DFT results

Mo₃Ru in Immm, no. 71, lattice fixed to that of Nb₃Ru | MS0 | mean density of states in a window of roughly ±0.2 eV centred on EF 0.962 states/eV per atom | average electron speed at the Fermi level 4.093 10⁵ m/s
WMoIrCo in Pmmm, +2.4% biaxial strain in the (001) plane | r2SCAN+SOC | mean density of states in a window of roughly ±0.2 eV centred on EF 0.519 states/eV per atom | average electron speed at the Fermi level 5.830 10⁵ m/s | strain-induced change in total energy 25.81 meV per atom | average in-plane stress (tensile positive) 12.09 GPa
AuCu4In in F-43m | r2SCAN meta-GGA | mean density of states in a window of roughly ±0.2 eV centred on EF 0.359 states/eV per atom | unscreened plasma energy averaged over polarisation directions 7.040 eV | directionally averaged resistivity–mean free path product 9.518 10⁻¹⁶ Ω m²
CaYNi₂ in P4/mmm, no. 123, lattice fixed to that of CaYPt₂ | HSE06 hybrid DFT | mean density of states in a window of roughly ±0.2 eV centred on EF 0.517 states/eV per atom | average electron speed at the Fermi level 5.038 10⁵ m/s
Ta₂VCo₂Ni in C2/m, no. 12 | r2SCAN+rVV10 | mean density of states in a window of roughly ±0.2 eV centred on EF 0.941 states/eV per atom
Ir₇Cu in Fm-3m, no. 225 | HSE12+SOC (remark: doubtful) | mean density of states in a window of roughly ±0.2 eV centred on EF 0.648 states/eV per atom
Ti₂HfN₃ in Immm, no. 71 | r2SCAN+D3(BJ)-ATM | mean density of states in a window of roughly ±0.2 eV centred on EF 0.402 states/eV per atom
CaTaP2 in R-3m | WC | mean density of states in a window of roughly ±0.2 eV centred on EF 0.524 states/eV per atom | average electron speed at the Fermi level 4.321 10⁵ m/s